Computed values

According to HSE06, a neutral vacancy on the Cl sublattice (V_{Cl}) in RbCdInCl6 (space group P312, no. 149) (27-atom cell, from the pure elements) has an E_form of 2.9 eV.

According to HSE12, the (11-20) face of Hf3N4 (space group R-3m, no. 166) (6.8 Å film) has a valence band maximum below the vacuum level of 4.4 eV.

According to PBEsol, a neutral Au antisite on the Ge site (Au_{Ge}) in SrAu3Ge (space group C2/m, no. 12) (30-atom cell) has a DOS within ~0.4 eV of EF of 0.356 states/eV per atom.

According to r²SCAN, Zn at the Fe position (Zn_{Fe}) in tau4-FeAl3Si2 (space group Pbcn, no. 60) (12.5% Zn) has a DOS within ~0.4 eV of EF of 0.243 states/eV per atom.